First-principles data

[r2SCAN+rVV10] amorphous Te56Ge24In20 (remark: a learned potential made the glass): cv (harmonic, 500 K) = 0.221 J/g·K, cv (harmonic, 600 K) = 0.222 J/g·K
[r2SCAN+rVV10] amorphous TiO2-PbO (molar ratio 62:38) (remark: a learned potential made the glass): cv (harmonic, 100 K) = 0.175 J/g·K, cv (harmonic, 150 K) = 0.249 J/g·K, cv (harmonic, 200 K) = 0.305 J/g·K, cv (harmonic, 250 K) = 0.347 J/g·K, cv (harmonic, 300 K) = 0.377 J/g·K, cv (harmonic, 400 K) = 0.416 J/g·K
[r2SCAN] amorphous Co75B19C6 (remark: a learned potential made the glass): cv (harmonic, 500 K) = 0.496 J/g·K, cv (harmonic, 600 K) = 0.506 J/g·K
[r2SCAN+rVV10] amorphous Zn48Ge30Ga22 oxide (remark: a learned potential made the glass): cv (harmonic, 100 K) = 0.224 J/g·K, cv (harmonic, 150 K) = 0.322 J/g·K, cv (harmonic, 200 K) = 0.396 J/g·K, cv (harmonic, 250 K) = 0.453 J/g·K, cv (harmonic, 300 K) = 0.496 J/g·K, cv (harmonic, 400 K) = 0.552 J/g·K
[r2SCAN+rVV10] amorphous In2O3-ZnO-WO3 (molar ratio 69.5:20.3:10.2) (remark: a learned potential made the glass): cv (harmonic, 100 K) = 0.169 J/g·K, cv (harmonic, 150 K) = 0.241 J/g·K, cv (harmonic, 200 K) = 0.296 J/g·K, cv (harmonic, 250 K) = 0.335 J/g·K, cv (harmonic, 300 K) = 0.363 J/g·K, cv (harmonic, 400 K) = 0.398 J/g·K
[r2SCAN+rVV10] amorphous La2O3-HfO2-Al2O3 (molar ratio 37.4:47.3:15.3) (remark: a learned potential made the glass): cv (harmonic, 100 K) = 0.154 J/g·K, cv (harmonic, 150 K) = 0.221 J/g·K, cv (harmonic, 200 K) = 0.271 J/g·K, cv (harmonic, 250 K) = 0.307 J/g·K, cv (harmonic, 300 K) = 0.334 J/g·K, cv (harmonic, 400 K) = 0.367 J/g·K
[r2SCAN+rVV10] amorphous Al2O3-doped Y2O3 (19 mol% Al2O3) (remark: a learned potential made the glass): cv (harmonic, 100 K) = 0.197 J/g·K, cv (harmonic, 150 K) = 0.304 J/g·K, cv (harmonic, 200 K) = 0.383 J/g·K, cv (harmonic, 250 K) = 0.440 J/g·K, cv (harmonic, 300 K) = 0.480 J/g·K, cv (harmonic, 400 K) = 0.530 J/g·K
[r2SCAN] amorphous W48Zr38Al14 (remark: a learned potential made the glass): cv (harmonic, 100 K) = 0.131 J/g·K, cv (harmonic, 150 K) = 0.160 J/g·K, cv (harmonic, 200 K) = 0.174 J/g·K, cv (harmonic, 250 K) = 0.181 J/g·K, cv (harmonic, 300 K) = 0.186 J/g·K, cv (harmonic, 400 K) = 0.190 J/g·K
[r2SCAN+rVV10] amorphous As48Se26Te18Si8 (remark: a learned potential made the glass): cv (harmonic, 500 K) = 0.298 J/g·K, cv (harmonic, 600 K) = 0.300 J/g·K
[r2SCAN+rVV10] amorphous TiO2-Nb2O5-Al2O3 (molar ratio 81:10.7:8.3) (remark: a learned potential made the glass): cv (harmonic, 100 K) = 0.225 J/g·K, cv (harmonic, 150 K) = 0.367 J/g·K, cv (harmonic, 200 K) = 0.481 J/g·K, cv (harmonic, 250 K) = 0.569 J/g·K, cv (harmonic, 300 K) = 0.634 J/g·K, cv (harmonic, 400 K) = 0.720 J/g·K
[r2SCAN+rVV10] amorphous Hf62Si38 oxynitride with 11% N (remark: a learned potential made the glass): cv (harmonic, 100 K) = 0.132 J/g·K, cv (harmonic, 150 K) = 0.199 J/g·K, cv (harmonic, 200 K) = 0.253 J/g·K, cv (harmonic, 250 K) = 0.296 J/g·K, cv (harmonic, 300 K) = 0.330 J/g·K, cv (harmonic, 400 K) = 0.377 J/g·K
[r2SCAN+rVV10] amorphous N24Si76 (density 2.463 g/cm³) (remark: a learned potential made the glass): cv (harmonic, 100 K) = 0.249 J/g·K, cv (harmonic, 150 K) = 0.414 J/g·K, cv (harmonic, 200 K) = 0.545 J/g·K, cv (harmonic, 250 K) = 0.644 J/g·K, cv (harmonic, 300 K) = 0.718 J/g·K, cv (harmonic, 400 K) = 0.816 J/g·K
[r2SCAN+rVV10] amorphous ZrO2-Ta2O5-TiO2 (molar ratio 61.4:13.6:25) (remark: a learned potential made the glass): cv (harmonic, 500 K) = 0.500 J/g·K, cv (harmonic, 600 K) = 0.518 J/g·K
[r2SCAN+rVV10] amorphous HfO2-MgO-Al2O3 (molar ratio 71:19.7:9.3) (remark: a learned potential made the glass): cv (harmonic, 500 K) = 0.394 J/g·K, cv (harmonic, 600 K) = 0.408 J/g·K
[r2SCAN+rVV10] amorphous La41Si40Zr19 oxide (remark: a learned potential made the glass): cv (harmonic, 500 K) = 0.526 J/g·K, cv (harmonic, 600 K) = 0.547 J/g·K
[r2SCAN+rVV10] amorphous Ge50S30Sb14Si6 (remark: a learned potential made the glass): cv (harmonic, 100 K) = 0.227 J/g·K, cv (harmonic, 150 K) = 0.287 J/g·K, cv (harmonic, 200 K) = 0.320 J/g·K, cv (harmonic, 250 K) = 0.340 J/g·K, cv (harmonic, 300 K) = 0.352 J/g·K, cv (harmonic, 400 K) = 0.366 J/g·K